Simulation summary

Compound, Space group, Method, Remark, Result
LiAg2TaSe4, P-42m, r2SCAN, -, energy of formation -0.7 eV/atom
Pt10NiPd, P2/m, HSE06, -, net moment 0.4 μB/atom
CsNa2P, R3m, r2SCAN, -, hole mass (harmonic mean over directions) 0.809 m_e
MgPbSnS3, P3m1, BEEF-vdW, -, elastic Debye temperature 275.5 K
CsBrF2, R-3m, WC, doubtful, hole mass (harmonic mean over directions) 3.558 m_e
Mg2Ru3O8, C2/m, r2SCAN, doubtful: two programs disagree under PBEsol, net moment 0.3 μB/atom
FeGeAl, I4mm, r2SCAN, -, volume 13 Å³/atom
ZrNCl, P4/nmm, HSE06, doubtful: it includes the strain energy of another functional's geometry, energy of formation -1.8 eV/atom